## SrO3 (Aea2)
DFT-HSE06 results
calculated direct gap Eg,dir: 4.478 eV

## Sc2In2Y3N7 (R3m)
DFT-PBEsol results
formation energy per atom: -1.30 eV per atom

## PtPdTe3Se (Cm)
r²SCAN+D3(BJ) results
electronic density of states near the Fermi level (within about 0.4 eV): 0.415 states/eV per atom

## Ta3Cu2 (I4/mmm), on the lattice of V3Cu2
r²SCAN+SOC results
electronic density of states near the Fermi level (within about 0.2 eV): 0.484 states/eV per atom

## WNiB (Cmcm)
DFT-PBEsol results
electronic density of states near the Fermi level (within about 0.2 eV): 0.494 states/eV per atom
shear modulus (VRH average): 157.4 GPa
modulus of elasticity (Hill average): 403.7 GPa
Drude ħω_p (rms average over x, y and z): 5.022 eV
ρ0λ averaged over transport directions: 9.720 10⁻¹⁶ Ω m²
Poisson's ratio from the Hill-averaged bulk and shear moduli: 0.282

## ordered In0.25Ga0.75S (Pm)
DFT-PBEsol results
formation energy per atom: -0.57 eV per atom

## W2RuPt (P4/mmm)
DFT-HSE06 results
average volume per atom: 14.8 A^3/atom

## Cd2Mn3SSe4 (R3m)
DFT-r2SCAN results
remark: not the ground state
softest optical mode frequency at q = 0 (negative if unstable): 25.99 cm^-1

## TiNbVW (F-43m), +1.5% biaxial strain in the (001) plane
WC results
calculated Eg: 0.00 eV

## Li2HgSiSe2Te2 (Fmm2)
DFT-PBEsol results
average volume per atom: 26.5 A^3/atom

## CaTaIr2Al (I-4m2)
DFT (LDA) results
formation energy per atom: -0.63 eV per atom

## CaLuGaSi (Amm2), on the lattice of CaLaGaSi
DFT (LDA) results
calculated Eg: 0.00 eV

## Y3RuNi2 (P4/mmm)
DFT-PBEsol results
elastic tensor component C33: 161.2 GPa
elastic tensor component C44: 38.11 GPa
Poisson's ratio from the Hill-averaged bulk and shear moduli: 0.315
polycrystalline P-wave velocity: 4.711 km s⁻¹
vt (polycrystal): 2.450 km s⁻¹
Debye temperature from elastic wave velocities: 307.7 K

## BiAsSe3 (R3m), at 1 GPa
r²SCAN+D3(BJ) results
softest optical mode frequency at q = 0 (negative if unstable): 38.22 cm^-1

## Ti3VW2Rh3Ga3 (Imm2)
DFT-PBEsol results
remark: not the ground state
magnetic moment per atom: 0.34 μB/atom

## BaAu2GaGe (I-4m2)
rev-vdW-DF2 results
incompressibility: 65 GPa

## t-hafnium(IV) oxide
DFT-r2SCAN results
remark: doubtful
nearest-neighbor distance averaged over all atoms: 2.059 Å

## B3 beryllium monosulfide
mBEEF results
average volume per atom: 14.3 A^3/atom

## ordered Sn0.25Ge0.75 (P-4m2), +1.12% shear strain between [110] and [001]
GFN1-xTB (tight binding) results
E_strained − E_unstrained: 0.342 meV atom⁻¹
shear stress τ: 0.359 GPa

## CrNi4 (I4/m), on the lattice of WNi4
MACE-MPA-0 (machine-learned potential) results
softest optical mode frequency at q = 0 (negative if unstable): 151.2 cm^-1

## Mg3N2 (P63/mmc), +3% biaxial strain in the (0001) plane
optB88-vdW results
calculated direct gap Eg,dir: 1.131 eV
measured: unstrained Mg3N2 (anti-bixbyite, Ia-3): band gap = 2.8 eV

## Sc2TiGaO (P4/mmm)
DFT-HSE06 results
average volume per atom: 15.7 A^3/atom

## Mn4PtNi (Cmmm)
DFT-PBEsol results
remark: doubtful
formation energy per atom: -0.11 eV per atom

## ordered HfSn0.5Si0.5O4 (Cmm2)
DFT-r2SCAN results
unit-cell parameter a: 6.555 Å
b: 6.600 Å
cell length c: 6.184 Å
density: 7.842 g cm⁻³
nearest-neighbor distance averaged over all atoms: 1.914 Å